crystal & space group & functional & result \\
\hline
Ir2CuZn8 & Immm & r²SCAN & EFG Vzz (Cu) -2.38 ×10²¹ V/m²; Cu quadrupolar asymmetry parameter ηQ 0.80; abs(CQ) for Cu 12.7 MHz; highest Cu NQR frequency 6.98 MHz \\
LaYS2 & R-3m & r²SCAN & EFG Vzz (S) -0.04 ×10²¹ V/m² \\
YCoAl4 & Cmcm & r²SCAN & EFG Vzz (Y) 5.46 ×10²¹ V/m²; Y quadrupolar asymmetry parameter ηQ 0.19; EFG Vzz (Co) 2.44 ×10²¹ V/m²; Co quadrupolar asymmetry parameter ηQ 0.04; abs(CQ) for Co 24.8 MHz; highest Co NQR frequency 5.30 MHz \\
Cu2ZnAlS4 & I-42m & r²SCAN & EFG Vzz (Cu) 1.60 ×10²¹ V/m²; Cu quadrupolar asymmetry parameter ηQ 0.00; abs(CQ) for Cu 8.49 MHz; highest Cu NQR frequency 4.25 MHz; EFG Vzz (Zn) 0.69 ×10²¹ V/m²; Zn quadrupolar asymmetry parameter ηQ 0.00 \\
K2Tl3InI6 & C2/m & r²SCAN+rVV10 & EFG Vzz (K) -0.03 ×10²¹ V/m²; K quadrupolar asymmetry parameter ηQ 0.39; abs(CQ) for K 0.044 MHz; highest K NQR frequency 0.022 MHz; EFG Vzz (In) 0.039 ×10²¹ V/m²; In quadrupolar asymmetry parameter ηQ 0.28 \\
C10H12CuN8O & P-1 & r²SCAN+rVV10 & EFG Vzz (Cu) -11.3 ×10²¹ V/m²; Cu quadrupolar asymmetry parameter ηQ 0.64; abs(CQ) for Cu 60.2 MHz; highest Cu NQR frequency 32.1 MHz; EFG Vzz (O) -14.2 ×10²¹ V/m²; O quadrupolar asymmetry parameter ηQ 0.67 \\
BaBiF6 & R-3m & r²SCAN & EFG Vzz (Ba) 8.43 ×10²¹ V/m²; Ba quadrupolar asymmetry parameter ηQ 0.00; abs(CQ) for Ba 48.1 MHz; highest Ba NQR frequency 24.1 MHz; EFG Vzz (Bi) -15.4 ×10²¹ V/m²; Bi quadrupolar asymmetry parameter ηQ 0.01 \\
NbRhPdCu & I-4m2 & r²SCAN & EFG Vzz (Nb) -2.00 ×10²¹ V/m²; Nb quadrupolar asymmetry parameter ηQ 0.00; abs(CQ) for Nb 15.5 MHz; highest Nb NQR frequency 2.58 MHz; EFG Vzz (Rh) 1.74 ×10²¹ V/m²; Rh quadrupolar asymmetry parameter ηQ 0.00 \\
Ti8AlGe2 & C2/m & r²SCAN & EFG Vzz (Al) -1.43 ×10²¹ V/m²; Al quadrupolar asymmetry parameter ηQ 0.98; abs(CQ) for Al 5.05 MHz; highest Al NQR frequency 1.34 MHz; EFG Vzz (Ge) 5.30 ×10²¹ V/m²; Ge quadrupolar asymmetry parameter ηQ 0.56 \\
Mn4Ni15Si & P4/mmm & r²SCAN & EFG Vzz (Si) -0.13 ×10²¹ V/m²; Si quadrupolar asymmetry parameter ηQ 0.00 \\
SrCrAsO6 & P312 & r²SCAN+U & EFG Vzz (Sr) -3.87 ×10²¹ V/m²; Sr quadrupolar asymmetry parameter ηQ 0.00; abs(CQ) for Sr 28.5 MHz; highest Sr NQR frequency 4.75 MHz; EFG Vzz (Cr) -10.3 ×10²¹ V/m²; Cr quadrupolar asymmetry parameter ηQ 0.00 \\
LaCuGa2Al4 & P4/mmm & r²SCAN & EFG Vzz (Al) 1.66 ×10²¹ V/m²; Al quadrupolar asymmetry parameter ηQ 0.64; abs(CQ) for Al 5.88 MHz; highest Al NQR frequency 1.65 MHz \\
TmRhAl & Pnma & r²SCAN & EFG Vzz (Rh) 9.35 ×10²¹ V/m²; Rh quadrupolar asymmetry parameter ηQ 0.47; EFG Vzz (Al) -1.39 ×10²¹ V/m²; Al quadrupolar asymmetry parameter ηQ 0.16; abs(CQ) for Al 4.94 MHz; highest Al NQR frequency 1.47 MHz \\
ZrTiRu & P4/nmm & r²SCAN & EFG Vzz (Zr) 1.05 ×10²¹ V/m²; Zr quadrupolar asymmetry parameter ηQ 0.00; abs(CQ) for Zr 4.45 MHz; highest Zr NQR frequency 1.34 MHz; EFG Vzz (Ti) 0.65 ×10²¹ V/m²; Ti quadrupolar asymmetry parameter ηQ 0.00 \\
Rb4PbPa3O12 & Im-3m & r²SCAN & EFG Vzz (Rb) -1.13 ×10²¹ V/m²; Rb quadrupolar asymmetry parameter ηQ 0.00; abs(CQ) for Rb 3.65 MHz; highest Rb NQR frequency 1.83 MHz; EFG Vzz (Pb) 0.00 ×10²¹ V/m² \\
SmNiZn & P-62m & r²SCAN & EFG Vzz (Zn) 1.82 ×10²¹ V/m²; Zn quadrupolar asymmetry parameter ηQ 0.82; abs(CQ) for Zn 5.37 MHz; highest Zn NQR frequency 1.46 MHz \\
Na2TiSi4O11 & I4/m & r²SCAN & EFG Vzz (Na) 1.20 ×10²¹ V/m²; Na quadrupolar asymmetry parameter ηQ 0.28; abs(CQ) for Na 3.01 MHz; highest Na NQR frequency 1.52 MHz; EFG Vzz (Ti) -4.78 ×10²¹ V/m²; Ti quadrupolar asymmetry parameter ηQ 0.00 \\
YPt2Zn3 & Immm & r²SCAN & EFG Vzz (Y) 9.56 ×10²¹ V/m²; Y quadrupolar asymmetry parameter ηQ 0.04 \\
BaSrBiNbO6 & P222 & r²SCAN & EFG Vzz (Bi) -14.7 ×10²¹ V/m²; Bi quadrupolar asymmetry parameter ηQ 0.13; abs(CQ) for Bi 150 MHz; highest Bi NQR frequency 24.9 MHz; EFG Vzz (Nb) -1.04 ×10²¹ V/m²; Nb quadrupolar asymmetry parameter ηQ 0.75 \\
CuMnIn4S8 & R3m & r²SCAN & EFG Vzz (Cu) -0.15 ×10²¹ V/m²; Cu quadrupolar asymmetry parameter ηQ 0.00; abs(CQ) for Cu 0.777 MHz; highest Cu NQR frequency 0.388 MHz; EFG Vzz (Mn) 0.76 ×10²¹ V/m²; Mn quadrupolar asymmetry parameter ηQ 0.00 \\
La5Sb2Te2 & Cmce & r²SCAN+rVV10 & EFG Vzz (Sb) -5.34 ×10²¹ V/m²; Sb quadrupolar asymmetry parameter ηQ 0.15; abs(CQ) for Sb 70.0 MHz; highest Sb NQR frequency 20.9 MHz; EFG Vzz (Te) -4.34 ×10²¹ V/m²; Te quadrupolar asymmetry parameter ηQ 0.27 \\
SrYNi2As2 & P-3m1 & r²SCAN & EFG Vzz (Sr) -3.56 ×10²¹ V/m²; Sr quadrupolar asymmetry parameter ηQ 0.00; abs(CQ) for Sr 26.3 MHz; highest Sr NQR frequency 4.38 MHz; EFG Vzz (Y) -1.29 ×10²¹ V/m²; Y quadrupolar asymmetry parameter ηQ 0.00 \\
La2Zn3Al & Imm2 & r²SCAN & EFG Vzz (Al) 1.71 ×10²¹ V/m²; Al quadrupolar asymmetry parameter ηQ 0.51; abs(CQ) for Al 6.06 MHz; highest Al NQR frequency 1.74 MHz \\
Ta3SbS8 & P63mc & r²SCAN & EFG Vzz (Ta) -9.91 ×10²¹ V/m²; Ta quadrupolar asymmetry parameter ηQ 0.98; abs(CQ) for Ta 760 MHz; highest Ta NQR frequency 146 MHz; EFG Vzz (Sb) -3.20 ×10²¹ V/m²; Sb quadrupolar asymmetry parameter ηQ 0.00 \\
HgCdO2 & C2/m & r²SCAN & EFG Vzz (Cd) 4.62 ×10²¹ V/m²; Cd quadrupolar asymmetry parameter ηQ 0.53; EFG Vzz (O) 12.0 ×10²¹ V/m²; O quadrupolar asymmetry parameter ηQ 0.02; abs(CQ) for O 7.40 MHz; highest O NQR frequency 2.22 MHz \\
cubic potassium manganese trichloride & - & r²SCAN+U & EFG Vzz (K) 0.00 ×10²¹ V/m²; EFG Vzz (Mn) 0.00 ×10²¹ V/m²; EFG Vzz (Cl) 9.46 ×10²¹ V/m²; Cl quadrupolar asymmetry parameter ηQ 0.00; abs(CQ) for Cl 18.7 MHz; highest Cl NQR frequency 9.34 MHz \\
Cs2LiScBi2 & Ibam & r²SCAN+rVV10 & EFG Vzz (Cs) -0.76 ×10²¹ V/m²; Cs quadrupolar asymmetry parameter ηQ 0.78; abs(CQ) for Cs 0.063 MHz; highest Cs NQR frequency 0.013 MHz; EFG Vzz (Li) 0.076 ×10²¹ V/m²; Li quadrupolar asymmetry parameter ηQ 0.71 \\
Sr3Ca2Al5Sn & P-6m2 & r²SCAN & EFG Vzz (Ca) 0.04 ×10²¹ V/m²; Ca quadrupolar asymmetry parameter ηQ 0.00; abs(CQ) for Ca 0.043 MHz; highest Ca NQR frequency 0.009 MHz; EFG Vzz (Sn) 1.60 ×10²¹ V/m²; Sn quadrupolar asymmetry parameter ηQ 0.00 \\
Ta2AgAl3 & P63/mmc & r²SCAN & EFG Vzz (Al) -0.27 ×10²¹ V/m²; Al quadrupolar asymmetry parameter ηQ 0.81; abs(CQ) for Al 0.968 MHz; highest Al NQR frequency 0.264 MHz \\
LaAgGe2S6 & C2/c & r²SCAN & EFG Vzz (Ge) -4.52 ×10²¹ V/m²; Ge quadrupolar asymmetry parameter ηQ 0.36; abs(CQ) for Ge 21.4 MHz; highest Ge NQR frequency 3.53 MHz \\
TlFeScCl6 & C2 & r²SCAN+U+rVV10 & EFG Vzz (Tl) -4.90 ×10²¹ V/m²; Tl quadrupolar asymmetry parameter ηQ 0.12; EFG Vzz (Fe) 20.3 ×10²¹ V/m²; Fe quadrupolar asymmetry parameter ηQ 0.09; EFG Vzz (Sc) -0.21 ×10²¹ V/m²; Sc quadrupolar asymmetry parameter ηQ 0.82 \\
Mg2RhGe2 & P4/mbm & r²SCAN & EFG Vzz (Ge) -8.08 ×10²¹ V/m²; Ge quadrupolar asymmetry parameter ηQ 0.56; abs(CQ) for Ge 38.3 MHz; highest Ge NQR frequency 6.22 MHz \\